Ba4NiSbO8 (space group P2/m)
functional: DFT (r2SCAN)
maximum atom-resolved spin moment: 1.010 Bohr magnetons

HfTi2SiO8(010) (space group Imm2), t_film = 9.7 Å
functional: N12-SX
ionisation energy: 7.86 eV

Fe2RhAu(100) (space group I4/mmm), t_film = 5.7 Å
functional: DFT (PBEsol)
work function φ: 4.88 eV

Sc2ZrPd(110) (space group P4/mmm), t_film = 4.6 Å
functional: DFT (r2SCAN)
mean nearest-neighbor separation: 2.746 Å
film thickness t from the outermost nuclear positions: 2.236 Å
min. internuclear distance: 2.671 Å

Rh3Zn2Sb(11-20) (space group P-3m1), t_film = 4.3 Å
functional: DFT (r2SCAN)
computed band gap E_g: 0.00 eV

MgAgSe2O6 (space group C2/m), antimony at the selenium position, substituted fraction x = 1/6
functional: mBEEF
remark: doubtful: it includes the strain energy of another functional's geometry
energy of substitution: 0.23 eV

TiMo7 (space group P2/m)
functional: v2-sregTM
average DOS within approximately ±0.4 eV of the Fermi level: 0.606 states/eV per atom

Sr3Ca2Sb3 (space group P6_3/mcm), neutral interstitial oxygen, 32-atom host supercell, chemical potentials taken from the elemental phases
functional: DFT (r2SCAN)
ΔE_f: -5.38 eV

AgInHfS3 (space group Cmcm)
functional: hybrid DFT (HSE06)
computed band gap E_g: 1.28 eV

Hf4ZnN2 (space group P21/m), neutral N interstitial, 28-atom cell
functional: r²SCAN+D3(BJ)
average DOS within approximately ±0.4 eV of the Fermi level: 0.265 states/eV per atom

Ba5V5O14 (space group P-3m1), carbon at the oxygen position (2-fold site), substituted fraction x = 1/14
functional: TM
average DOS within approximately ±0.4 eV of the Fermi level: 0.250 states/eV per atom
spin polarization around the Fermi energy: 71.05 %
net spin magnetisation per cell: 4.999 Bohr magnetons
maximum atom-resolved spin moment: 1.844 Bohr magnetons

ordered SnSe1.5Te0.5 (space group Pmn2_1), freestanding sheet, number of layers: 1
functional: HSE12s
remark: doubtful
ionisation energy: 5.75 eV

AgAuS2 (space group P2_1/c)
functional: DFT (r2SCAN)
remark: doubtful: the k-points may have missed a band edge, or a crossing of bands
computed energy separation between the highest filled and lowest empty states: 0.356 eV

FePd6Hg (space group P4/mmm)
functional: DFT (PBEsol)
mean atomic volume: 14.9 Å³ per atom

TaW6 (space group R-3), (10-10) surface, 3.4 Å film
functional: EAM (force field)
surface energy: 2.84 J m⁻²

Cu11Al (space group P-62m)
functional: hybrid DFT (HSE06)
remark: doubtful: it includes the strain energy of another functional's geometry
formation energy: -0.05 eV atom⁻¹

Na2LiRhH6 (space group Fm-3m)
functional: DD-PBE0
computed largest gap near E_F: 4.801 eV
computed energy separation between the highest filled and lowest empty states: 4.801 eV

Y2NiAl8 (space group P4/mmm), neutral yttrium-site vacancy, 33-atom host supercell, chemical potentials taken from the elemental phases
functional: hybrid DFT (HSE06)
remark: doubtful: it includes the strain energy of another functional's geometry
ΔE_f: 2.73 eV

MgTi5N6 (space group C2/m)
functional: DFT (r2SCAN)
average DOS within approximately ±0.4 eV of the Fermi level: 0.309 states/eV per atom

Hf3SiO8 (space group P-43m), neutral oxygen-site vacancy (4-fold site), 48-atom host supercell, chemical potentials taken from the elemental phases
functional: DFT-LDA
remark: doubtful: it includes the strain energy of another functional's geometry
ΔE_f: 6.63 eV

Ta2W3TiC6 (space group P4mm), vanadium at the tantalum position (site 2 of 2), substituted fraction x = 1/8
functional: SOGGA
average DOS within approximately ±0.4 eV of the Fermi level: 0.413 states/eV per atom

Mg3MnN3 (space group Cmcm), neutral magnesium-site vacancy (5-fold site), 28-atom simulation cell
functional: BEEF-vdW
net spin magnetisation per cell: 2 Bohr magnetons
maximum atom-resolved spin moment: 1.827 Bohr magnetons

HfTiSi (space group P31m), neutral silicon-site vacancy (next to 6 Hf and 3 Ti), 27-atom simulation cell
functional: DFT (r2SCAN)
average DOS within approximately ±0.4 eV of the Fermi level: 0.637 states/eV per atom

Ca4Mg(110) (space group I4/m), t_film = 13.6 Å
functional: PET-OMAD-S (machine-learned potential)
surface energy: 0.42 J m⁻²